Calculated properties

Task: estimate the DFT (PBEsol) result for HfFe4Cu intermetallic in #216 (remark: without LO-TO splitting).
Answer: ω_max(Γ) 366 1/cm

Q: What does GFN1-xTB (tight binding) give for hcp Ru (+1.6% biaxial strain in (0001), no Poisson relaxation) (remark: without LO-TO splitting)?
A: The ω_max(Γ) is 184 1/cm.

Task: estimate the GFN1-xTB (tight binding) result for CoPtNi2Si4 in Pm (remark: doubtful: it relaxed to a cell whose proportions differ from the given one's by over 8%; without LO-TO splitting).
Answer: ω_max(Γ) 355 1/cm

Task: estimate the DFT-LDA result for scandium indium selenide (ScInSe2) in #164 (remark: without LO-TO splitting).
Answer: ω_max(Γ) 279 1/cm

Q: What does SevenNet-0 (machine-learned potential) give for indium gallium aluminum nitride (InGa4Al2N7) in #160 (remark: without LO-TO splitting)?
A: The ω_max(Γ) is 745 1/cm.

Q: What does r2SCAN+D3(BJ) give for C10H4Br4N2 in #9 (pressure: 4 GPa) (remark: without LO-TO splitting)?
A: The ω_max(Γ) is 3252 1/cm.

Task: estimate the DFT (PBEsol) result for Cu6AlSn in P-6m2 (remark: without LO-TO splitting).
Answer: ω_max(Γ) 274 1/cm

Task: estimate the MACE-MPA-0 (machine-learned potential) result for niobium titanium tantalum carbide (Nb2TiTaC4) in #156 (remark: without LO-TO splitting).
Answer: ω_max(Γ) 589 1/cm

Q: What does DFT (PBEsol) give for lanthanum uranium oxide (La6UO12) in #148 ((0001) biaxial strain, ε = +1.5%) (remark: without LO-TO splitting)?
A: The ω_max(Γ) is 676 1/cm.

Task: estimate the PET-OMat-S (machine-learned potential) result for tin lead selenide (Sn4PbSe5) in #87 (remark: without LO-TO splitting).
Answer: ω_max(Γ) 124 1/cm

Q: What does PET-OMat-S (machine-learned potential) give for TiFeSi in P63/mmc (remark: without LO-TO splitting)?
A: The ω_max(Γ) is 386 1/cm.

Q: What does rVV10 give for C28H14Br2N4 in #2 (remark: without LO-TO splitting)?
A: The ω_max(Γ) is 3122 1/cm.

Q: What does SevenNet-0 (machine-learned potential) give for PbGe3S4 in Pmmm (remark: without LO-TO splitting)?
A: The ω_max(Γ) is 233 1/cm.

Q: What does DFT (PBEsol) give for ordered CuSn0.5Si0.5P2 in #82 (remark: without LO-TO splitting)?
A: The ω_max(Γ) is 450 1/cm.

Q: What does PET-OMat-S (machine-learned potential) give for Au3Li4 in Immm (remark: without LO-TO splitting)?
A: The ω_max(Γ) is 413 1/cm.

Task: estimate the PET-OMat-S (machine-learned potential) result for niobium vanadium phosphide (NbV2P) in #63 (remark: without LO-TO splitting).
Answer: ω_max(Γ) 453 1/cm